Computed values

reaction Co(CH2CHCH2)(CO)3(g) + 3/2 HCHO(g) → Co(s) + 3/2 C2H2(g) + 9/2 CO(g) + 5/2 H2(g) by r²SCAN+rVV10//rev-vdW-DF2 (remark: this method missed its lab check, putting depositions too far uphill) → reaction energy (electronic) 6.84 eV, reaction free energy at 200 °C with each gas at 1 bar 2.15 eV, reaction free energy at 300 °C with each gas at 1 bar 1.32 eV, reaction free energy at 400 °C with each gas at 1 bar 0.50 eV